Simulation summary

formula & case & method & remark & result \\
\hline
gas-phase dissociative ionization e⁻ + MoCl4(OMe) → MoCl4 + OCH3⁺ (rearranged) + 2 e⁻ & - & r2SCAN-D4//ωB97X-D3(BJ) & not checked against measurements & thermodynamic threshold (T = 0 K) 9.71 eV \\
amorphous Ga-Zn-O with Ga:Zn = 1:2 & nearest metal to an H on metal at an O vacancy holding one H (charge +1) & HSE06 ΔSCF on r2SCAN geometries & not checked against measurements; a learned potential made the glass; some sites include a lasting rearrangement of the glass & dispersion (1 s.d.) of gallium 2p core-level shifts among the 4 such sites occupied by gallium 0.12 eV \\
Co(H3SiO4)(H2O)5⁺ (aq) & octahedral, quartet, ligand bound by 1 O, protonated at O ×3; ligand, in any protonation state: silicate & B3LYP-D4/C-PCM with no outer waters & - & length of the O–H bond to the most positive H atom 0.971 Å; E_ZPE 448.2 kJ mol⁻¹; ligancy of Co 6 \\
methyl-terminated amorphous SiO2 with residual OH (2.8 Si-CH3 and 1.4 OH per nm²), a model of SiOCH & reaction O-H* + AlMe2(OiPr) → O-AlMe(OiPr)* + CH4 (AlMe2(OiPr) = isopropoxodimethylaluminium), 1.45 nm² cell, gas at 10 Pa & transition-state theory on rev-vdW-DF2//r2SCAN+rVV10 & this method missed its lab check on sticking probabilities; one patch of a glass that a learned potential made; the slab may have a lower form; with estimated vibrations & log10(k/s⁻¹) from the adsorbed state at 250 °C 9.3 \\
initially clean Ni(100) after adsorption of 12.5 H atoms per nm² & 0.96 nm² cell & r2SCAN+rVV10 & from a provisional projection & pre-modification mean ICOHP of the Ni-Ni back bonds that survive, at surface Ni that becomes bonded to 3 added H -1.15 eV; mean ICOHP of the intact Ni–Ni back bonds after modification, for surface Ni bonded to 3 added H -0.88 eV \\
Al(C2H5)F(ads) on Al3Ti(110) with Al termination & - & rev-vdW-DF2 & this method missed its lab check & reaction energy to form it from solid aluminum and gaseous CH4, HF and H2 -1.21 eV \\
freestanding HfO2 membrane with (011) faces and 8 cation layers, derived from the polar oIII polymorph (Pca2_1) & polar axis c, with 1 × (O replaced by 2 Cl) on each face per 37 Å² cell & PBEsol on r2SCAN+rVV10 geometries & not checked against measurements; it may have no barrier to the lower form; only metastable & vacuum level of the positively polarized surface relative to the negatively polarized surface -1.24 eV \\
pair of neutral F and Sr atoms in vacuum & lowest electronic state found & scalar-relativistic r2SCAN & - & E_HOMO at R = 1.6 Å -2.89 eV; E_HOMO at R = 1.8 Å -3.13 eV \\
hydroxylated ZrO2(-111) in the monoclinic phase, with 4.5 bridging OH/nm² & reaction O-H* + Hf(NMe2)4 → O-Hf(NMe2)3* + HNMe2 (Hf(NMe2)4 = tetrakis(dimethylamido)hafnium) at a full inhibitor layer of acetic acid (bound by AcOH + OH* → C2H3O2* + H2O; 4.5 per nm²), less one molecule per cell,, 1.33 nm² cell, gas at 10 Pa & transition-state theory on HSE06-D3(BJ)//r2SCAN+rVV10 & not checked against measurements; from a constrained structure, not a true saddle; with estimated vibrations & log₁₀ of the net reaction rate per surface site (s⁻¹) at 150 °C, side reactions ignored 3.8; log₁₀ of the net reaction rate per surface site (s⁻¹) at 250 °C, side reactions ignored 1.8; log₁₀ of the net reaction rate per surface site (s⁻¹) at 350 °C, side reactions ignored 0.2 \\
gaseous Ru(O2CH) & name: (formato)ruthenium & B2GP-PLYP-D3(BJ)//ωB97X-D3(BJ) & not checked against measurements; not a one-electron transition, so may not be a spectrum's first strong band & VEA 0.97 eV; anion vertical detachment energy 1.33 eV \\
layer-doped t-ZrO2 (P42/nmc, Sr cation fraction 6.25%, adjacent cation planes parallel to the polar phase's ac plane filled in succession, charge compensated by vacancies on 3.12% of the O sublattice) & stress-free, Zr30Sr2O62 cell & HSE & not checked against measurements & mean electronic dielectric constant 4.62 \\
formation of Rh* and Cl* from RhCl* on the Rh(211) surface with O preadsorbed at an areal density of 7.5 nm⁻² & 1.07 nm² cell & harmonic transition-state theory on r2SCAN+rVV10//rev-vdW-DF2 & the same calculation in rev-vdW-DF2 missed its lab check on clean surfaces' barriers; the barrier may be far too high, as the path may not begin at the reactant's lowest pose; the surface itself rearranges; the layer rearranges into a higher form than its reference, and a lower one may exist; the slab's lower magnetic state isn't used & log10 kb (s⁻¹ per site, unit coverages) at 300 °C 8.4 \\
the gas-phase reaction Rh(acac)(chd) → Rh(chd) + acac & acac: acetylacetonato, chd: 1,3-cyclohexadiene & CCSD(T)//PBE0-D3(BJ) & not checked against measurements; a structure keeps a stray imaginary mode & enthalpy of bond dissociation at 298 K 459.1 kJ mol⁻¹ \\
amorphous InGaZnO_x (In/Ga/Zn molar ratio 2/2/1) & Ga atom (bonded to 4 O; 3.78 Å from the defect) at interstitial H (charge -1; as H on metal; nearest metals Zn at 1.6 Å, In at 2.3 Å, In at 2.6 Å, Ga at 3.4 Å and In at 3.6 Å) & LAK on r2SCAN geometries & such values missed their lab check; a learned potential made the glass; usually not the lowest form at this charge & ⁷¹Ga quadrupolar coupling constant C_Q 16.5 MHz \\
pristine TiN(100) & C atom (bonded to H, C and S, and to Ti of the surface; one of 2 alike) of intact adsorbed thiophene, coverage 0.86 per nm² & r2SCAN+rVV10 & - & r(C-H) 1.09 Å; bonded C–C distance 1.47 Å; r(C-S) 1.85 Å; C–Ti bond length to the surface 2.27 Å; height relative to the topmost heavy atom of the surface before adsorption 2.2 Å \\
InGaZnO4 in a low-density amorphous state at 5.53 g/cm³ & O atom (bonded to 2 In and 1 Zn; 2.76 Å from the defect) at an O vacancy holding one H (charge -1; as H on metal; the missing O was bonded to 2 In and 1 Zn; nearest metals In at 2.0 Å, In at 2.1 Å, Zn at 2.7 Å, Zn at 3.5 Å and In at 3.6 Å) & HSE06 on r2SCAN geometries & such values missed their lab check; a learned potential made the glass; it may ionize in a larger cell; metals trap two of the electrons, and in HSE06 such forms are almost never as stable as charge +1 & C_Q(¹⁷O) 4.78 MHz \\
MoCpN adsorbed on Mo(110) & - & rev-vdW-DF2 & this method missed its lab check & reaction energy to form it from solid molybdenum and gaseous CH4, NH3 and H2 3.35 eV \\
a Si dangling bond (backed by three O) near the interface of SiO2 on the polar faces of 4H-SiC & 4.6 Å into the amorphous SiO2 from interface 1, the Si face, (0001), of 4H-SiC against SiO2, total charge 0, reaction: Si-Cl + H2O → Si-OH + HCl & HSE & one path at one site in one model; the bonds that change differ from those named; an end point may not be fully relaxed; the path dips below its end; the products have a lower arrangement; not checked against measurements & Ea,rev 1.24 eV; ΔE = E_final − E_initial 0.09 eV \\
amorphous MoO3 with 4.1 OH per nm² (a model of molybdenum's native oxide) & reaction [C2H5O]* + MoCl5 → Cl* + [C2H5O]MoCl4 at a full inhibitor layer of ethanol (bound by EtOH + OH* → C2H5O* + H2O; 3.4 per nm²), 1.46 nm² cell, gas at 10 Pa & transition-state theory on rev-vdW-DF2//r2SCAN+rVV10 & not checked against measurements; from a constrained structure, not a true saddle; in the adsorbed product the ligand only bridges to the surface; one patch of a glass that a learned potential made; the products lie above the transition state; with estimated vibrations & log10 of the back-reaction rate constant in s⁻¹ at 400 °C 11.1 \\
pair of neutral Rb and La atoms in vacuum & lowest electronic state found, classical scattering by the repulsive part of the potential, by centre-of-mass energy & scalar-relativistic r2SCAN & not checked against measurements & transport cross section at 100 eV 5.89 Å²; transport cross section at 300 eV 3.55 Å²; transport cross section at 1000 eV 1.88 Å²; transport cross section at 3000 eV 0.997 Å² \\
amorphous InGaZnO_x (In/Ga/Zn molar ratio 1/3/6) & O atom (neighbours Zn at 1.97 Å (which has 4 O), Zn at 2.08 Å (4 O), In at 2.11 Å (5 O)), defect-free, quenched sample 3, 1 eV broadening, energy scale calibrated to ZnO's measured peak & r2SCAN with a full core hole & not checked against measurements; a learned potential made the glass & peak absorption cross section at the oxygen K edge (1st peak out of 4) 1.05 Mb; X-ray absorption cross-section σ at the 2nd of 4 O K-edge peaks 0.60 Mb; O K-edge XAS peak height (absolute cross section, 3rd of 4 peaks) 0.55 Mb; oxygen K-edge X-ray absorption cross section at peak 4 of 4 0.54 Mb \\
a parallel bilayer of WS2 in AbA BcB stacking & sites lettered from the bottom, anions in capitals & LDA & not checked against measurements & E_VBM − E_vac (top side) -5.530 eV; conduction band edge with respect to the vacuum level above the slab -4.192 eV \\
amorphous InGaZnO_x (In/Ga/Zn molar ratio 2/1/2) & Ga atom (bonded to 4 O; 3.78 Å from the defect) at an O vacancy holding two H (charge 0; as two H on metals; the missing O was bonded to 2 In, 1 Ga and 1 Zn; nearest metals Zn at 1.9 Å, In at 2.2 Å, Ga at 2.3 Å, In at 2.6 Å and Zn at 3.1 Å) & HSE06 on r2SCAN geometries & such values missed their lab check; a learned potential made the glass; includes a lasting rearrangement of the glass; the sign means little, as η is near 1 & ⁷¹Ga quadrupolar coupling constant C_Q 9.8 MHz \\
AuCu3-type ScGa3 & r2SCAN structure & HSE06 + Boltzmann transport with a constant relaxation time & the same calculation in r2SCAN missed its lab check on Hall coefficients for a constant mean free path & ordinary low-field Hall coefficient RH at 295 K (negative for electrons) -2.95 ×10⁻¹⁰ m³/C \\